Crystal & Case & Theory & Bonded Sn–I distance [Å] \\
\hline
gaseous tin tetraiodide (SnI4) & Sn atom (bonded to 4 I), isolated-molecule calculation & r2SCAN+rVV10 & 2.68 \\